Simulation summary

crystal, case, theory, remark, mean size of the quadrupole coupling C_Q of ¹⁷O (mean over 8 quenched samples) [MHz], mean size of the quadrupole coupling C_Q of ¹⁷O (lowest of 8 quenched samples) [MHz], mean size of the quadrupole coupling C_Q of ¹⁷O (highest of 8 quenched samples) [MHz], scatter (1σ) of the mean size of the quadrupole coupling C_Q of ¹⁷O (over 8 quenched samples) [MHz], mean size of the quadrupole coupling C_Q of ⁶⁷Zn (mean over 8 quenched samples) [MHz], mean size of the quadrupole coupling C_Q of ⁶⁷Zn (lowest of 8 quenched samples) [MHz]
amorphous InGaZnO₄ cooled from the melt at 270 K/ps, non-defective, LAK on r2SCAN geometries, such values missed their lab check; a learned potential made the glass, 3.51, 3.28, 3.76, 0.15, 24.2, 19.5